Simulation summary

compound	method	remark	result
titanium diffusion along the Σ11 (113)[11̄0] symmetric tilt grain boundary in face-centered cubic rhodium	GGA-PBEsol	the same calculation in r2SCAN missed its lab check	relative energy of substitutional Ti, referenced to the most stable Ti state there 0.00 eV; energy of the Ti_Rh–v_Rh pair above the most favourable Ti configuration there 1.59 eV
titanium diffusion in the Al lattice	RPBE	the same calculation in r2SCAN missed its lab check	relative energy of substitutional Ti, referenced to the most stable Ti state there 0.00 eV; energy of the Ti_Al–v_Al pair above the most favourable Ti configuration there 0.57 eV